{"formula": "NaGaTe₂", "sg": "I4/mcm", "case": "carriers: holes", "xc": "HSE06", "smallest principal hole effective mass in HSE06 without spin-orbit coupling [m_0]": 0.42, "maximum directional hole effective mass (HSE06, without spin–orbit coupling) [m_0]": 0.99, "assured DOS mass m_d* for holes from non-SOC HSE06 [m_0]": 1.44, "p-type Fermi surface complexity factor calculated with HSE06 neglecting spin–orbit interaction": 4.7, "assured HSE06 complexity factor for holes without spin-orbit coupling": 4.7, "smallest direct gap between the top valence band and the next lower band near the valence band maximum (HSE06, no spin-orbit coupling) [eV]": 0.24}
{"formula": "CdSiAsP", "sg": "Cc", "case": "carriers: holes", "xc": "HSE06", "smallest principal hole effective mass in HSE06 without spin-orbit coupling [m_0]": 0.17, "maximum directional hole effective mass (HSE06, without spin–orbit coupling) [m_0]": 0.77, "assured DOS mass m_d* for holes from non-SOC HSE06 [m_0]": 0.37, "p-type Fermi surface complexity factor calculated with HSE06 neglecting spin–orbit interaction": 1.2, "assured HSE06 complexity factor for holes without spin-orbit coupling": 1.2, "smallest direct gap between the top valence band and the next lower band near the valence band maximum (HSE06, no spin-orbit coupling) [eV]": 0.25}